Simulation summary

We ran PET-OMat-S (machine-learned potential) on an ultrathin sheet of BiSbSe₂Te (+2% equibiaxial in-plane strain) and found that its energy relative to the unstrained cell is 5.430 meV/atom and its mean in-plane stress, positive in tension is 1.357 N/m.